When the (110) surface of YAlSi in Cmcm (14.8 Å film) is calculated with WC, the density of states within about 0.2 eV of the Fermi level is 0.457 states/eV per atom.